r²SCAN predicts that Y_Al in AlTa₂C [P6₃/mmc, no. 194] (remark: not checked against measurements) has a defect formation energy of dissolved Y, chemical potentials fixed by bulk Y and bulk Al of 1.95 eV.
HSE06 on r2SCAN geometries predicts that Mg_i in amorphous ZrO₂ (charge state q = +2, electron chemical potential at midgap, average over the cells' most stable sites) (remark: not checked against measurements; a learned potential made the glass) has an incorporation energy relative to an isolated Mg atom of -5.74 eV.
r²SCAN gives Oᵢ in MoN [Pnma, no. 62] (minimum-energy configuration, O_N plus kicked-out N, O coordination 6 Mo + 4 N, off-lattice host N, μ_O from H₂O (reactant) and H₂ (product)) (remark: not checked against measurements; the defect's cell may have distorted, which slightly raises its energy; the lowest interstitial has a host atom off its site, which may take a high barrier to reach; in the undisturbed crystal it would dissolve less, bind to vacancies much more strongly and perhaps move faster) a solution energy E_sol excluding zero-point energy of 3.33 eV and a heat of solution with zero-point correction of 3.09 eV.
optB86b-vdW on r2SCAN geometries gives Y on Si's site in NiSi2 [Fm-3m] (rich limits set by the pure elements or spontaneous vacancies, ignoring other compounds) (remark: not checked against measurements) a solution energy of Y under Ni-rich conditions, relative to bulk Y of 0.15 eV and a solution energy of Y under Si-rich conditions, relative to bulk Y of 0.64 eV.
RPBE on rescaled r2SCAN geometries predicts that Br trapped at a vacancy of Ti in TiAlN2 [I41/amd] (Br next to 6 N and 3 Ti and 1 Al, one Al atom moved from its own site to a site of Ti, including the vacancy's formation, Br taken from Br2 gas, removed Ti referred to the pure element) (remark: not checked against measurements) has a solution energy E_sol excluding zero-point energy of 9.65 eV and an E_sol incl. r2SCAN ZPE of 9.69 eV.
RPBE on rescaled r2SCAN geometries predicts that the V_Ti–O complex in TiC [Fm-3m, no. 225] (O in V_Ti (5 Ti, 2 C nearby), displaced host C, solution energy with vacancy formation, O from H₂O, H₂ released, μ_Ti = elemental Ti) (remark: not checked against measurements) has a solution energy E_sol excluding zero-point energy of 3.56 eV and an E_sol incl. r2SCAN ZPE of 3.35 eV.
RPBE on r2SCAN geometries predicts that La_Si in Ti₃SiC₂ [P6₃/mmc, no. 194] (remark: not checked against measurements) has a defect formation energy of dissolved La, chemical potentials fixed by bulk La and bulk Si of 2.80 eV.
optB86b-vdW on r2SCAN geometries predicts that Co_Ni in Ni₂Si [Pnma, no. 62] (energetically preferred site among the inequivalent ones) (remark: not checked against measurements) has a defect formation energy of dissolved Co, chemical potentials fixed by bulk Co and bulk Ni of 0.03 eV.
RPBE on r2SCAN geometries predicts that Ag_i in amorphous Ta₃₉Al₁₄N₄₇ (largest-void insertion with ionic relaxation, mean of the per-site values) (remark: not checked against measurements; a learned potential made the glass) has a solution energy relative to bulk Ag of 2.41 eV.
PBEsol on r2SCAN geometries gives Sc_Ni in Ni₃Si [Pm-3m, no. 221] (remark: not checked against measurements) a defect formation energy of dissolved Sc, chemical potentials fixed by bulk Sc and bulk Ni of 0.49 eV.
optB86b-vdW on r2SCAN geometries predicts that Mnᵢ in TiSi [Pnma, no. 62] (remark: not checked against measurements) has a solution energy of Mn relative to bulk Mn of 2.66 eV.
PBEsol on r2SCAN geometries predicts that Ni_i in amorphous Zn₂SiO₄ (charge state q = +3, electron chemical potential at midgap, average over the cells' most stable sites) (remark: not checked against measurements; a learned potential made the glass) has a solution energy relative to bulk Ni of 1.50 eV and an incorporation energy relative to an isolated Ni atom of -3.96 eV.